DFT results

| compound | space group | functional | remark | result |
|---|---|---|---|---|
| PdCu4Au | F-43m | r²SCAN | metallic, and in good metals electrons carry most of the heat | bulk over shear modulus 3.17; longitudinal sound speed 4.41 km/s; transverse sound speed 2.08 km/s; mean sound speed 2.34 km/s; Debye temperature 296 K; minimum lattice thermal conductivity 0.86 W/(m K) |
| cubic Ti₆GaSn | Pm-3 | r²SCAN | - | electrons per atom (filled shells, Sn 5s) 1.3; band centre from the Fermi level (filled shells, Sn 5s) -8.34 eV; electrons per atom (filled shells, Sn 5p) 3.3; band centre from the Fermi level (filled shells, Sn 5p) -3.07 eV |
| NbSBr3 | C2/c | r²SCAN+rVV10 | - | distance to the next valence band 0.06 eV |
| monoclinic MgZr₅N₆ | C2/m | r²SCAN | - | elastic constant (C46) 22.2 GPa |
| triclinic C₇H₃Cl₂NO₄ | P-1 | r²SCAN+SOC | - | valence spin splitting 0.00 meV; valence spin splitting coefficient α 0.00 eV Å; conduction spin splitting 0.00 meV; conduction spin splitting coefficient α 0.00 eV Å |
| BaAu6Si2 | P4/mmm | r²SCAN | - | permittivity at 633 nm (ε1) 0.17; permittivity at 633 nm (ε2) 13 |
| tetragonal CoNiGa₂ | P4/mmm | r²SCAN | - | volume 11.8 Å³/atom |
| monoclinic Rb₂KInBr₄ | P2/m | r²SCAN+rVV10 | - | mean Bader basin volume (Rb) 29.3 Å³; mean Bader basin volume (K) 22.3 Å³; mean Bader basin volume (In) 32.8 Å³; mean Bader basin volume (Br) 46.4 Å³ |
| Mn3Pt12Sb | P4/mmm | r²SCAN | - | mean Bader basin volume (Mn) 9.6 Å³; mean Bader basin volume (Pt) 16.9 Å³; mean Bader basin volume (Sb) 14.9 Å³ |
| tetragonal Ta₂Ir₂GaSb | I-42d | r²SCAN | - | gap slope with pressure -1.1 meV/GPa; theoretical gap slope with log volume 0.22 eV; theoretical least direct gap slope with log volume 0.22 eV; hydrostatic bulk modulus 202 GPa |
| tetragonal Sc₄Ge₂Sb | I-42d | r²SCAN | - | magnetisation 0.077 T; spin polarisation at Fermi level 85 % |
| orthorhombic CeAgBiS₄ | Imma | r²SCAN+rVV10 | - | elastic constant (C11) 76.8 GPa; elastic constant (C12) 41.5 GPa; elastic constant (C13) 53.5 GPa; elastic constant (C22) 90.8 GPa; elastic constant (C23) 51.7 GPa; elastic constant (C33) 77.6 GPa |